DFT results

| formula | space group | theory | result | measured |
|---|---|---|---|---|
| Mg₂SeTe | R3m, no. 160 | PET-OMAD-S (machine-learned potential) | energy of formation -1.0 eV per atom | - |
| HfSiO₄ | P4/nbm, no. 125 | PBEsol | energy of formation -3.1 eV per atom | HfSiO4 (hafnon (zircon structure), I41/amd): formation enthalpy -2050.6 kJ/mol, or -3.5422 eV/atom (298 K, drop solution calorimetry) |
| Ba₂AuAs | R3m, no. 160 | PBEsol | mean electron mass 0.37 electron masses | - |
| hexagonal Gd₂O₃ | P3̄m1, no. 164 | TASK | largest spin moment on one atom 6.746 μB | - |